Calculated properties

According to DFT-LDA, the ordered PbS0.5Se0.5 (110) surface [P4/mmm] (9.0 Å thick film) has an electron affinity of 3.98 eV.
According to DFT-LDA, Ru2CaPbO6 [I-42m] has a density of states N(E) averaged over approximately EF ± 0.4 eV of 0.723 states/eV per atom, a spin polarization near EF of -15.44 % and a maximum site-projected spin moment of 0.622 μ_B.